At the r2SCAN+rVV10 level, Ta₂Pb₅O₈I₄ (space group P1, no. 1) shows a formation energy from the elements of -1.81 eV atom⁻¹.

According to r2SCAN+rVV10, NbKSe₂ (space group P6₃/mmc, no. 194) has a formation energy from the elements of -1.20 eV atom⁻¹.

At the HSE06 hybrid DFT level, Ba3Zr3O6N2 (space group C2/m) shows a calculated smallest direct gap of 3.33 eV.

At the r2SCAN+rVV10 level, CsVH3 (space group Ama2) shows a formation energy from the elements of -0.10 eV atom⁻¹.